Computed values

| Crystal | Symmetry | Case | Method | Remark | Result |
|---|---|---|---|---|---|
| the aqueous oxidation of the Ge-Si bond of Ge(OH)-Si at a corner of a ten-atom cage cut from silicon and capped with H, as on a (111) face, with Si elsewhere (a cluster model of SiGe) by HO2⁻ | - | 3 further explicit waters, etchant at 1 mol/L, multistep oxidation | PBE0-D3(BJ)/SMD//B3LYP-D4 | this method missed its lab check; the change with temperature is unreliable; ωB97M-V's barriers for Ge and SiGe are far above those from measured etch rates | log10 of the Eyring rate per bond in s⁻¹ (80 °C, 1 mol/L of etchant) 7.1 |
| reaction ZrCp2Cl2* → ZrCpCl2* + (Cp)* on Si-terminated ZrSi2(021) (axes c < a < b) | - | - | RPBE//rev-vdW-DF2 | the barrier may be far too high, as the path may not begin at the reactant's lowest pose; the saddle is mainly another motion than the bond's breaking; the reactant is unbound in this method, so this means little | activation barrier from the adsorbed reactant 0.92 eV |
| rhombohedral perovskite AlLaO3 | - | H-Ca pair (H(i)–Ca(La)), charge 0, C1 symmetry, local vibrational mode: the 3rd highest of 3, a bend or wag of H across its bond to O | PBEsol at r2SCAN's lattice | - | harmonic wavenumber 1009 cm-1 |
| an O vacancy with added Cl near the interface of amorphous HfO2 on amorphous InGaZnO4 | - | 5.7 Å into the amorphous HfO2 from interface 1 | HISS | one site in one model; a metastable level in HSE06; the passivant doesn't stay bonded at the defect; the defect moves or rebonds away from this site; includes a wider rearrangement of the stack; its depth differs with its charge; the same calculation in HSE06 missed its lab check | transition level above valence band of amorphous InGaZnO4 (+3/+2) 2.49 eV |
| Si3H8/Si-terminated NbSi2(10-12) with an Cl precoverage of 9.1 nm⁻² | - | periodic surface cell of 1.53 square nanometres | rev-vdW-DF2 | the surface itself rearranges; an adsorbed state may be short-lived; it may split as it lands; the layer has a lower arrangement that the search missed; the search may have missed a lower arrangement of the layer; may include a further rebuilding of the surface | net Bader charge on the adsorbate 0.02 e; work function change on adsorption 0.00 eV; highest harmonic wavenumber of the adsorbate 2170 cm-1 |
| SiH3CH3* → SiH2CH3* + H* on Si-terminated PtSi(011) (b < a < c) with 7.6 F nm⁻² preadsorbed | - | periodic surface cell of 1.58 square nanometres | rev-vdW-DF2 | this method missed its lab check on clean surfaces' barriers; the layer has a lower arrangement that the search missed; the saddle has no imaginary mode on a rigid slab; the surface itself rearranges; counts from the reactant's rearranged layer; the top may be too high, as its layer is in a higher form than the reactant's; may include a further rebuilding of the surface; it binds differently on the clean surface | energy of the transition state less that on the clean surface, both relative to the gas 0.20 eV |
| cubic Al4Sb3As | No. 215 | Au substituting for Al (AuAl), atomically ordered alloy | DD-RSH-CAM | - | emission width at 300 K (hole capture at charge -2) 0.19 eV |
| OH-covered a-SiO2 with 4.1 OH nm⁻² | - | reaction O-H* + O-SiHMe2* → (O)2SiMe2* + H2 (later ligand exchange; following O-H* + SiH2Me2 → O-SiHMe2* + H2; the grafted Si is bonded to one O of the surface), 1.45 nm² simulation cell | transition-state theory on HSE06-D3(BJ)//r2SCAN+rVV10 | r2SCAN+rVV10 missed its lab check on barriers; one patch of a glass that a learned potential made | log10 of the rate constant of crossing the barrier in s⁻¹ (100 °C) -9.9; log10 of the rate constant of crossing the barrier in s⁻¹ (200 °C) -5.4; log10 of the rate constant of crossing the barrier in s⁻¹ (300 °C) -2.6; log10 of the rate constant of crossing the barrier in s⁻¹ (400 °C) -0.5 |
| a-InZnO (In:Zn = 1:3) | - | O atom (neighbours Zn at 1.99 Å (which has 4 O), In at 2.11 Å (6 O), Zn at 2.16 Å (5 O), In at 2.20 Å (6 O)), defect-free melt-quenched model 5, after rearrangement to a lower-energy configuration, 1 eV broadening, energies calibrated against the measured peak of ZnO | r2SCAN with a full core hole | not checked against measurements; a learned potential made the glass | peak cross-section of the O K-edge absorption (1st of 4 peaks) 1.06 Mb; peak cross-section of the O K-edge absorption (2nd of 4 peaks) 0.77 Mb; peak cross-section of the O K-edge absorption (3rd of 4 peaks) 0.94 Mb; peak cross-section of the O K-edge absorption (4th of 4 peaks) 0.39 Mb |
| hexagonal La2O3 | P-3m1 | C on O's site, net spin 1 μB at charge +5 and 0 μB at charge +4, in a metastable form at charge +5 | HISS + one-dimensional multiphonon theory with HSE06 coupling | it has rearranged away from the named sites; one charge is never the lowest (negative U); an unsure charge correction; the host also self-traps holes; other routes probably dominate; the repulsion is overstated; such values missed their lab check badly, and real capture can be far faster | direct multiphonon capture cross-section at 300 K (hole capture at charge +4) 1.3e-22 cm² |
| NiCl2(10-14) with one added NiCl2 unit | - | reaction Ni(Me2amd)2* → Ni(Me2amd)2(g) (Me2amd = N,N'-dimethylacetamidinate) at the added Ni atom (originally bonded to 4 Cl), 1.44 nm² cell | RPBE//r2SCAN+rVV10 | not checked against measurements; another spin state is close in energy | desorption energy of the etch product 0.30 eV |
| the reaction cyclo[C(CH3)(NCH3)N(CH3)SiH2]* → cyclo[C(CH3)(NCH3)N(CH3)SiH]* + H* on Ni/Si-terminated NiSi(010) (axes b < a < c) | - | - | rev-vdW-DF2 | this method missed its lab check; a bond is so stretched that an adsorbate may be little more than its pieces; no saddle, as the path falls straight to the products | energy of the proposed path's top above the adsorbed reactant 0.02 eV |
| MgO | Fm-3m | Pb on Mg's site, net spin 1 μB at charge +1 and 0 μB at charge 0 | HSE06 | such values missed their lab check | emission width at 0 K (electron capture at charge +1) 0.76 eV; emission width at 0 K (hole capture at charge 0) 0.70 eV |
| non-crystalline In–Ga–Zn oxide with [In]:[Ga]:[Zn] = 1:4:1 | - | In atom (bonded to 5 O; 2.67 Å from the defect) at interstitial H (charge +1; as a hydroxyl; nearest metals Zn at 2.4 Å, Ga at 2.5 Å, Ga at 2.5 Å, In at 2.7 Å and In at 2.8 Å) | r²SCAN | such values missed their lab check, which had only other elements; a learned potential made the glass | quadrupole coupling C_Q of ¹¹⁵In -90 MHz; field-gradient asymmetry η 0.66 |
| cubic W | No. 223 | Sn diffusion via vacancies, substitutional on the W site, paired with V_W | r²SCAN | not checked against measurements | migration barrier (in all three dimensions) 3.46 eV; top of the highest hop in which the guest moves (above the lowest guest-vacancy pair) 1.48 eV; solute-vacancy binding energy (positive if they attract) 0.88 eV |
| amorphous In-Ga-Zn oxide (In:Ga:Zn = 2:1:1) | - | Zn atom (neighbours O at 1.94, 1.96, 1.98 and 2.01 Å; nearest metal Zn at 2.77 Å), defect-free, quenched sample 8 | LAK ΔSCF on r2SCAN geometries | not checked against measurements; a learned potential made the glass | core-level Zn 2p binding-energy shift (relative to its element's mean in the defect-free film) -0.35 eV |
| fluorinated w-ZnO(10-10) (11.9 F/nm²) | - | ligand transfer F* + SiH4 → H* + SiH3F, which hands H to a top Zn atom (originally bonded to 4 F and 1 O), in-plane supercell area: 1.34 nm2 | transition-state theory on HSE06-D3(BJ)//r2SCAN+rVV10 | r2SCAN+rVV10 missed its lab check on barriers; the surface is metastable, as it has a lower form | log10 of the rate of crossing the barrier in s⁻¹ (from the gas at 1 Torr, per free site, 150 °C) -2.1; log10 of the rate of crossing the barrier in s⁻¹ (from the gas at 1 Torr, per free site, 250 °C) -1.2; log10 of the rate of crossing the barrier in s⁻¹ (from the gas at 1 Torr, per free site, 350 °C) -0.6; log10 of the rate constant of crossing the barrier in s⁻¹ (from the adsorbed state, 150 °C) 4.1; log10 of the rate constant of crossing the barrier in s⁻¹ (from the adsorbed state, 250 °C) 5.5; log10 of the rate constant of crossing the barrier in s⁻¹ (from the adsorbed state, 350 °C) 6.5 |
| hexagonal TaN | No. 187 | solute Y atoms, chemical-potential range limited by precipitation of the pure elements or by vacancies forming spontaneously, without other compounds as competing phases | optB86b-vdW on r2SCAN geometries | the same calculation in r2SCAN missed its lab check | equilibrium activation energy of diffusion by Ta vacancies, from its most stable site (Ta-rich) 6.63 eV; equilibrium activation energy of diffusion by Ta vacancies, from its most stable site (N-rich) 3.96 eV |
| non-crystalline In–Ga–Zn oxide with [In]:[Ga]:[Zn] = 3:1:1 | - | In atom (bonded to 6 O at 2.09 to 2.37 Å) (the lower in coupling of 2 such), pristine structure from quench run 6 | r²SCAN | such values missed their lab check, which had only other elements; a learned potential made the glass | quadrupole coupling C_Q of ¹¹⁵In 192 MHz; field-gradient asymmetry η 0.57 |
| hydroxylated monoclinic HfO2(-111), with 2.3 terminal OH and 2.3 bridging OH per nm² | - | band of the bend of OH bonded to two Hf (the highest in wavenumber of 7 such; one mode per cell) at the reacting site before the step O-H* + O-Hf(OH)3* → (O)2Hf(OH)2* + H2O (earlier: HfCl4 binds at O-H and loses Cl as HCl, then H2O replaces the grafted group's Cl with OH, releasing HCl (three times)), 1.3 nm² cell | r2SCAN+rVV10 | not checked against measurements | infrared intensity (per cell, field normal to the surface) 1.0 km/mol |
| cleavage of AlHF* into AlF* + H* on a D0₂₃ ZrAl3(110) slab terminated by Al | - | - | optB88-vdW//rev-vdW-DF2 | the same calculation in rev-vdW-DF2 missed its lab check | activation barrier from the adsorbed reactant 0.39 eV |
| Si self-diffusion in bulk diamond-cubic Si | - | defect charge state 0 | PBEsol | not checked against measurements; not relaxed in its magnetic state | migration barrier of the Si vacancy 0.17 eV |
| polar orthorhombic (Pca21) Hf0.5Zr0.5O2 | - | (011) film at +2% biaxial strain, one quasi-random Hf16Zr16O64 cell, uniform polarization reversal with the polar and spacer layers swapping roles | LDA | the same calculation in r2SCAN+rVV10 missed its lab check; real films switch at far lower fields | intrinsic coercive field from the path's steepest slope (forward) 13.9 MV/cm; intrinsic coercive field from the path's steepest slope (backward) 14.1 MV/cm |
| bare Ti(0001) | - | reaction H2 → H* + H* (dissociative adsorption), 1.19 nm² cell | RPBE//r2SCAN+rVV10 | not checked against measurements; its electronic state is in doubt; may bind too weakly, as it quenches the slab's magnetism in r2SCAN+rVV10; r2SCAN+rVV10's magnetism here may be an artefact | adsorption energy before reaction (negative if bound) -0.03 eV |
| orthorhombic Si2N2O | No. 36 | C-B pair (CN–BSi), charge -1, spin 1/2, about C1 symmetry, nucleus: Si with 1 O at 1.63 Å and 3 N at 1.70 to 1.74 Å, 4.2 Å from the atom with the most spin | PBEsol on HSE06 geometries | - | net spin on the atom (in its Voronoi cell) 0.003 electrons |
| S at the Si site with added H near the SiO2/Si(001) interface, interface structure 3 | - | Si side of interface 1, d = 3.7 Å | HISS | one site in one model; not checked against measurements | binding energy (positive if bound) relative to a free H atom (charge +1 before and after) 2.99 eV; binding energy (positive if bound) relative to a free H atom (charge 0 before and after) 2.52 eV; binding energy (positive if bound) relative to a free H atom (Fermi level at the VBM of Si) 2.99 eV; binding energy (positive if bound) relative to a free H atom (Fermi level at mid-gap of Si) 2.99 eV; binding energy (positive if bound) relative to a free H atom (Fermi level at the CBM of Si) 2.61 eV |
| clean monoclinic ZrO2(-111) substrate after SiCl2 adsorption | - | coverage 0.75 × 10¹⁴ cm⁻², molecular state | HSE06-D3//r2SCAN+rVV10 | not checked against measurements | adsorption energy (negative if bound) -3.27 eV |
| aqueous conversion of [Hf(C2H4NO2)(OH)2(H2O)3]⁺ (pentagonal bipyramidal, singlet, ligand bound by 1 amine N and 1 carboxyl O) to [Hf(C2H5NO2)(OH)3(H2O)2]⁺ (octahedral, singlet, ligand bound by 1 carboxyl O, protonated at amine N) | - | balanced by liquid water; ligand, in any protonation state: glycinate | PBE0-D3(BJ)/SMD//B3LYP-D4 with no outer waters | not checked against measurements | standard Gibbs energy change at 25 °C -3.3 kJ/mol |
| amorphous In-Ga-Zn oxide (In:Ga:Zn = 1:2:1) | - | Zn atom (bonded to 4 O; 3.12 Å from the defect) at an O vacancy with one H 3.9 Å away (charge -1; as H on metal; the missing O was bonded to 1 In and 2 Ga; the metals nearest to the vacant site are In at 1.4 Å, Ga at 1.7 Å, Zn at 2.2 Å, Ga at 2.8 Å and Zn at 3.6 Å) | r²SCAN | such values missed their lab check; a learned potential made the glass; metals trap two of the electrons, and in HSE06 such forms are almost never as stable as charge +1 | quadrupole coupling C_Q of ⁶⁷Zn 13.5 MHz; field-gradient asymmetry η 0.58 |
| cubic CoSi2 | No. 225 | B bound to the Co vacancy, B at a site neighboring 8 Si | r2SCAN+rVV10 on rescaled r2SCAN geometries | not checked against measurements; the lowest interstitial has a host atom off its site, which may take a high barrier to reach; in the undisturbed crystal it would dissolve less, bind to vacancies much more strongly and perhaps move faster | binding energy of interstitial B to the vacancy (positive if they attract, without zero-point energy) 1.43 eV; binding energy of interstitial B to the vacancy (positive if they attract, with zero-point energy from r2SCAN) 1.44 eV |
| bare Rh(111) surface | - | band of the in-plane vibration of H bonded to three Rh (the higher in wavenumber of 2 such; one mode per cell) at the reacting site before the step Et* + H* → C2H6 (earlier: C2H6 dissociates at a bond to H), slab model with a cell area of 1.0 nm² | PBEsol | not checked against measurements | infrared intensity (per cell, field normal to the surface) 0.0 km/mol |
| β-Si3N4(0001) covered with NH2 (6.0 nm⁻²) and NH (6.0 nm⁻²) | - | band of the bend of NH bonded to two Si (mixed with the antisymmetric Si-N stretch of NH bonded to two Si; the 2nd highest in wavenumber of 3 such; one mode per cell) at the reacting site after the step N-H* + HfBr4 → N-HfBr3* + HBr, slab model with a cell area of 1.5 nm² | PBEsol | not checked against measurements; the product may have lower forms; rough, from few k-points | infrared intensity (per cell, summed over both in-plane directions) 250 km/mol |